DFT results

According to r²SCAN+rVV10, TlIn7P8 (110) [F-43m] (remark: on the InP side of (110), with the saddle 0.68 eV below the gas) has a dissociative adsorption barrier of gas-phase H2S with the functional used in this calculation of 0.00 eV.